[r2SCAN+DMFT at 600 K with a fixed double counting] LiMn₃Te₄ (Pm3̄m, no. 221), double counting: fixed, bands: r2scan, kelvin: 600: magnetic ions' share of the states at the poorer edge of the gap by DMFT, taken as 0 if there is no gap or a wide band sets it = 0.00 %, mean lasting moment of the Mn atoms by DMFT = 4.26 μB
[r²SCAN] NaPdZn (Amm2, no. 38): energy of formation = -0.4 eV per atom